Within RPBE//r²SCAN+rVV10, the reaction Ga(CH3)3(g) → Ga(CH3)2* + CH3* (dissociative adsorption; Ga(CH3)2 goes to the N atom and CH3 to the In atom) at two bonded surface atoms (bare In and bare N) on clean GaN(10-10) (1.32 nm² cell) (remark: not checked against measurements) is found to have an adsorption energy before reaction (negative if bound) of -0.34 eV and a reaction energy (from the separated reactants to the product) of -1.53 eV.
The reaction Zn-O-H* + AlMe3 → Zn-O-AlMe2* + CH4 (next cycle's ligand exchange; following O-H* + ZnMe2 → O-ZnMe* + CH4 and then O-ZnMe* + H2O → O-Zn(OH)* + CH4; the grafted Zn is bonded to one O and one OH of the surface) on α-cristobalite SiO2(101) surface with 4.9 single silanol groups/nm² (periodic cell with a 1.63 nm² cross section) was studied in rev-vdW-DF2//r²SCAN+rVV10 (remark: not checked against measurements), where its adsorption energy before reaction (negative if bound) equals -1.65 eV, its reaction energy (from the separated reactants to the separated products) equals -2.01 eV and its reaction energy (from the separated reactants to the adsorbed products, before desorption) equals -1.90 eV.
Within r²SCAN+rVV10, the reaction H(g) + CH3* → CH4(g) (abstraction by a radical) at a surface Si atom on 2×1-reconstructed 3C-SiC(001) surface, otherwise fully H-terminated (next to an H-covered Si atom, in-plane cell area 1.52 nm²) (remark: not checked against measurements; the surface has already gained unpaired spins) is found to have an adsorption energy before reaction (negative if bound) of -0.68 eV.
Within rev-vdW-DF2//r²SCAN+rVV10, the reaction N2H4 → NHNH2* + H* (dissociative adsorption) on bare TiN(100) surface (1.16 nm² slab cell) (remark: not checked against measurements; its electronic state is in doubt) is found to have an adsorption energy before reaction (negative if bound) of -1.09 eV, a reaction energy (from the separated reactants to the product) of -0.38 eV and a reaction energy (from the separated reactants to the product, at the best site found) of -0.80 eV.
Within HSE06-D3(BJ)//r²SCAN+rVV10 with a ωB97M-V cluster correction, the etch step (*Si)(*SiF)SiF2 + H2O(g) → (*Si)SiF2(OH) + *SiHF (H2O breaking the Si-Si chain bond; once the site has reacted with 1 F2) on Si(110), with one F on each top Si atom (1.25 nm² cell) (remark: not checked against measurements) is found to have an adsorption energy before reaction (negative if bound) of -0.47 eV and a reaction energy (from the separated reactants to the product) of -0.92 eV.
Within HSE06-D3(BJ)//r²SCAN+rVV10, the reaction AsH3(g) → AsH2* + H* (dissociative adsorption; AsH2 goes to the Al adatom and H to the N rest atom) at an adatom and the nearest rest atom (bare Al and bare N) on clean AlN(000-1)-2×2 with Al adatoms (1.00 nm² cell) (remark: not checked against measurements) is found to have an adsorption energy before reaction (negative if bound) of -1.07 eV and a reaction energy (from the separated reactants to the product) of -3.39 eV.
The reaction O-ZnCl* + H2O → O-Zn(OH)* + HCl (co-reactant's ligand exchange; following O-H* + ZnCl2 → O-ZnCl* + HCl; the grafted Zn is bonded to one O and one OH of the surface) on hydroxylated w-ZnO(0001) with 5.6 bridging OH nm⁻² (periodic cell with a 1.08 nm² cross section) was studied in HSE06-D3(BJ)//r²SCAN+rVV10 (remark: not checked against measurements; includes a rearrangement of the surface; the polar slab has an unscreened field; the reference surface relaxed to a lower form; the surface rearranged as it relaxed), where its adsorption energy before reaction (negative if bound) equals -1.46 eV.
Within RPBE//r²SCAN+rVV10, the reaction SiH3CH3(g) → SiH2CH3* + H* (dissociative adsorption) at the two atoms of one dimer (bare Ge and bare Ge) on clean Si(001)-2×1, with its top two layers of Ge (2.36 nm² cell) (remark: not checked against measurements) is found to have an adsorption energy before reaction (negative if bound) of 0.09 eV and a reaction energy (from the separated reactants to the product) of -0.72 eV.
The etch step CF4(g) → CF3 (on 1 O) + F (on 1 Sn) (CF4 breaking its C-F bond) on pristine rutile SnO2(110) (periodic slab with a lateral area of 1.29 nm²) was studied in rev-vdW-DF2//r²SCAN+rVV10 (remark: not checked against measurements; sensitive to the slab's thickness), where its adsorption energy before reaction (negative if bound) equals -0.32 eV and its reaction energy (from the separated reactants to the product) equals -1.70 eV.
The reaction InMe3 → InMe2* + Me* (dissociative adsorption) on bare monoclinic ZrO2(-111) (1.33 nm² cell) was studied in RPBE//r²SCAN+rVV10 (remark: not checked against measurements), where its adsorption energy before reaction (negative if bound) equals 0.00 eV, its reaction energy (from the separated reactants to the product) equals 0.17 eV and its reaction energy (from the separated reactants to the product, at the best site found) equals 0.46 eV.
Within RPBE//r²SCAN+rVV10, the etch step (*NH)2(*O)Si(OH) + HCl(g) → (*NH)2(*O)SiCl + H2O(g) (HCl replacing OH) on amorphous Si2N2O surface with 1.7 NH2/nm², 3.4 OH/nm² and 3.4 NH/nm² (site: Si, initial bonds: O 1.62 Å, O 1.66 Å, N 1.70 Å, N 1.73 Å, bond broken: 1.62 Å, cell area: 1.18 nm²) (remark: not checked against measurements; a proton is already shared or passed in the adsorbed state; one patch of a glass that a learned potential made; one site of one small amorphous model; the surface is metastable, as it has a lower form) is found to have an adsorption energy before reaction (negative if bound) of -0.32 eV.
The reaction O-H* + P(NMe2)3 → O-P(NMe2)2* + HNMe2 (first ligand exchange) on hydroxylated α-phase Al2O3(0001) at 15.3 bridging OH per nm² (periodic cell with a 1.37 nm² cross section) was studied in RPBE//r²SCAN+rVV10 (remark: not checked against measurements), where its adsorption energy before reaction (negative if bound) equals 0.26 eV, its reaction energy (from the separated reactants to the separated products) equals 0.56 eV, its reaction energy (from the separated reactants to the adsorbed products, before desorption) equals 0.67 eV and its desorption energy of the gaseous product equals -0.11 eV.
Within RPBE//r²SCAN+rVV10, the ligand transfer F* + Sn(acac)2 → acac* + SnF(acac), which hands acac to a top Ca atom (originally bonded to 7 F) on CaF2(111) (1.52 nm² cell) (remark: not checked against measurements) is found to have an adsorption energy before reaction (negative if bound) of 0.69 eV, a reaction energy (from the separated reactants to the separated products) of 0.47 eV, a reaction energy (from the separated reactants to the adsorbed products, before desorption) of 0.67 eV and a desorption energy of the gaseous product of -0.20 eV.
Within HSE06-D3(BJ)//r²SCAN+rVV10, the reaction Ga(C2H5)3(g) → Ga(C2H5)2* + C2H5* (dissociative adsorption) at two atoms of one trimer (bare As and bare As) on clean (2×2)-reconstructed InAs(111)B surface (1.92 nm² slab cell) (remark: not checked against measurements) is found to have an adsorption energy before reaction (negative if bound) of -1.13 eV and a reaction energy (from the separated reactants to the product, at the best site found) of -1.70 eV.
Within RPBE//r²SCAN+rVV10, the ligand transfer O* + CH3COCl → O-CO(CH3)* + Cl*, which hands Cl to a top Hf atom (originally bonded to 6 O) on bare monoclinic HfO2(-111) (1.31 nm² cell) (remark: not checked against measurements) is found to have an adsorption energy before reaction (negative if bound) of 0.11 eV and a reaction energy (from the separated reactants to the product) of -1.38 eV.
The ligand transfer F* + TaCl5 → Cl* + TaFCl4, which hands Cl to a top La atom (originally bonded to 9 F) on LaF3 (0001) surface (lateral cell area of 1.33 nm²) was studied in r²SCAN+rVV10 (remark: not checked against measurements; other bonds change too), where its adsorption energy before reaction (negative if bound) equals -1.90 eV, its reaction energy (from the separated reactants to the separated products) equals -0.46 eV, its reaction energy (from the separated reactants to the adsorbed products, before desorption) equals -2.46 eV and its desorption energy of the gaseous product equals 1.99 eV.
Within RPBE//r²SCAN+rVV10, the etch step ClF3(g) → ClF2 (on 1 O) + F (on 1 Ge) (ClF3 breaking its Cl-F bond) on pristine rutile GeO2(110) (periodic slab with a lateral area of 1.07 nm²) (remark: not checked against measurements; sensitive to the slab's thickness) is found to have an adsorption energy before reaction (negative if bound) of 0.10 eV and a reaction energy (from the separated reactants to the product) of -0.91 eV.
Within HSE06-D3(BJ)//r²SCAN+rVV10 with a ωB97M-V cluster correction, the reaction SiH3CH3(g) → SiH2CH3* + H* (dissociative adsorption; SiH2CH3 goes to the Ge atom and H to the Sn atom) at the two atoms of one dimer (bare Ge and bare Sn) on otherwise hydrogen-covered germanium (001)-(2×1) surface (2.56 nm² slab cell) (remark: not checked against measurements) is found to have an adsorption energy before reaction (negative if bound) of -0.58 eV and a reaction energy (from the separated reactants to the product) of -1.53 eV.
Within RPBE//r²SCAN+rVV10, the reaction C3H8(g) → CH(CH3)2* + H* (dissociative adsorption; CH(CH3)2 goes to the In adatom and H to the In rest atom) at an adatom and the nearest rest atom (bare In and bare In) on clean In-adatom InN(0001)-(2×2) surface (1.30 nm² slab cell) (remark: not checked against measurements; its electronic state is in doubt; the path was followed in a higher electronic state; the surface has already gained unpaired spins) is found to have an adsorption energy before reaction (negative if bound) of 0.24 eV.
The reaction O-WCl4* + H2O → O-WCl3(OH)* + HCl (co-reactant's ligand exchange; following O-H* + WCl5 → O-WCl4* + HCl; the grafted W is bonded to one O and one OH of the surface) on amorphous InGaZnO4 with a surface OH concentration of 6.9 per nm² (1.16 nm² slab cell) was studied in rev-vdW-DF2//r²SCAN+rVV10 (remark: not checked against measurements; one patch of a glass that a learned potential made; the reference surface relaxed to a lower form; the starting fragment isn't quite the equation's), where its adsorption energy before reaction (negative if bound) equals -0.96 eV.
Within HSE06-D3(BJ)//r²SCAN+rVV10, the etch step (*N)2(*NH)Si(OCH3) + HCl(g) → (*N)2(*NH)SiCl + CH3OH(g) (HCl replacing OCH3) on β-Si3N4(0001) slab capped with 6.0 NH2/nm² and 6.0 NH/nm² (periodic slab with a lateral area of 1.50 nm²) (remark: not checked against measurements; a proton is already shared or passed in the adsorbed state) is found to have an adsorption energy before reaction (negative if bound) of -1.10 eV.
Within rev-vdW-DF2//r²SCAN+rVV10, the ligand transfer Cl* + Ga(CH3)3 → CH3* + GaCl(CH3)2, which hands CH3 to a top Mg atom (originally bonded to 5 Cl) on MgCl2(10-14) (1.56 nm² cell) (remark: not checked against measurements) is found to have an adsorption energy before reaction (negative if bound) of -0.65 eV and a reaction energy (from the separated reactants to the separated products) of 1.07 eV.
Within r²SCAN+rVV10, the etch step SF6(g) → F (on 1 Ga) + SF5 (on 1 N) (SF6 breaking its S-F bond) on bare (10-10) surface of GaN (periodic slab with a lateral area of 0.99 nm²) (remark: not checked against measurements) is found to have an adsorption energy before reaction (negative if bound) of -0.37 eV and a reaction energy (from the separated reactants to the product) of -2.36 eV.
Within ωB97M-V//r²SCAN+rVV10, the etch step CHF3(g) → CHF2 (on 1 P) + F (on 1 In) (CHF3 breaking its C-F bond) on bare InP(110) surface (lateral cell area of 1.47 nm²) (remark: not checked against measurements) is found to have an adsorption energy before reaction (negative if bound) of -0.37 eV and a reaction energy (from the separated reactants to the product) of -0.81 eV.
Within RPBE//r²SCAN+rVV10, the reaction H2O → OH* + H* (dissociative adsorption) on uncovered Ti(0001) surface (1.19 nm² slab cell) (remark: not checked against measurements; its electronic state is in doubt; r2SCAN+rVV10's magnetism here may be an artefact) is found to have an adsorption energy before reaction (negative if bound) of -0.38 eV, a reaction energy (from the separated reactants to the product) of -2.71 eV and a reaction energy (from the separated reactants to the product, at the best site found) of -3.12 eV.
Within r²SCAN+rVV10, the reaction H2(g) + CH3* → H* + CH4(g) (exchange with a surface group; the molecule's H atom bonds to the surface group's C atom, and the rest of the molecule stays on the surface) at a surface Ga atom on otherwise clean GaAs(001) surface in its c(4×4)α reconstruction (adjacent As capped with H, central dimer of the block, 1.28 nm² supercell) (remark: not checked against measurements) is found to have an adsorption energy before reaction (negative if bound) of -0.06 eV, a reaction energy (from the separated reactants to the separated products) of 0.60 eV, a reaction energy (from the separated reactants to the separated products, at the best site found) of -0.30 eV, a reaction energy (from the separated reactants to the adsorbed products, before desorption) of 0.41 eV and a desorption energy of the gaseous product of 0.19 eV.
The etch step (*Ge)2GeBr2 + HCl(g) → (*Ge)GeBr2Cl + *GeH (HCl breaking the Ge-Ge back bond; once the site has reacted with 1 Br2) on (2×1)-reconstructed Ge(100) surface with each dimer atom capped by a single Br (periodic slab with a lateral area of 1.28 nm²) was studied in RPBE//r²SCAN+rVV10 (remark: not checked against measurements; includes the strain of a crowded layer; one ligand starts as a bridge to another atom), where its adsorption energy before reaction (negative if bound) equals 0.08 eV.
Within HSE06-D3(BJ)//r²SCAN+rVV10, the reaction O-H* + SiH3(NiPr2) → O-SiH3* + HNiPr2 (first ligand exchange) on hydroxylated β-Ga2O3(010), with 5.8 terminal OH and 5.8 bridging OH per nm² (periodic cell with a 1.37 nm² cross section) (remark: not checked against measurements) is found to have an adsorption energy before reaction (negative if bound) of -0.81 eV and a reaction energy (from the separated reactants to the separated products, at the best site found) of -0.81 eV.
Within RPBE//r²SCAN+rVV10, the reaction Cl(g) + H* → HCl(g) (abstraction by a radical) at a surface Si atom on hydrogen-terminated Si(111) surface (periodic cell with a 1.15 nm² cross section) (remark: not checked against measurements; other bonds change too; the surface has already gained unpaired spins) is found to have an adsorption energy before reaction (negative if bound) of -1.19 eV.
Within rev-vdW-DF2//r²SCAN+rVV10, the etch step CH2F2(g) → CH2F (on 1 O and 1 Ti) + F (on 1 Ti) (CH2F2 breaking its C-F bond) on tetragonal SrTiO3(001) exposing a bare TiO2 surface plane (lateral cell area of 1.21 nm²) (remark: not checked against measurements) is found to have an adsorption energy before reaction (negative if bound) of -0.51 eV and a reaction energy (from the separated reactants to the product) of -2.04 eV.